Simulation summary

| compound | space group | lab value | theory | formation enthalpy [eV atom⁻¹] |
|---|---|---|---|---|
| orthorhombic Mo₂Ru₃Cu₂Rh | Amm2 | - | r2SCAN+SOC | 0.0 |
| Sc3AlB8 | P6/mmm | - | RPA@r2SCAN | -0.7 |
| rhombohedral ordered Ge₀.₆₂₅Sn₀.₃₇₅ | R3m | - | SevenNet-l3i5 (machine-learned potential) | 0.0 |
| α-AlF₃ | R3̄c | formation enthalpy = -1504 kJ/mol (298 K) | PET-MAD-S 1.6 (machine-learned potential) | -3.9 |